DFT results

polar o-phase (Pca21) HfO2 (111) film with 2 layers of metal ions and vacuum on both sides, polar c axis, 4 O replaced with F (2 F per O) on each face of a 45 Å² surface cell by r²SCAN+rVV10 (remark: not checked against measurements; it may have no barrier to the lower form; only metastable) -> mean bond length of O bound to 3 cations (at the polarization's negative face) 2.06 Å, mean Bader charge of O bound to 3 cations (at the polarization's negative face) -1.28 e, mean bond length of O bound to 4 cations (at the polarization's negative face) 2.20 Å, mean Bader charge of O bound to 4 cations (at the polarization's negative face) -1.32 e
vacuum-separated Hf0.5Zr0.5O2 (111) slab containing 5 cation planes and constructed from the nonpolar orthorhombic structure (space group Pbcn), hkl for a, b, c = 4.9, 5.7, 5.2 Å, Hf and Zr on alternating planes, lateral lattice relaxed, per-area values on the as-cut area, no adsorbates by r²SCAN+rVV10 (remark: not checked against measurements; the film left that phase as it relaxed, and what it became depends on the search) -> mean bond length of O bound to 3 cations (at the surface) 2.13 Å, mean Bader charge of O bound to 3 cations (at the surface) -1.32 e, mean bond length of O bound to 4 cations (at the surface) 2.17 Å, mean Bader charge of O bound to 4 cations (at the surface) -1.35 e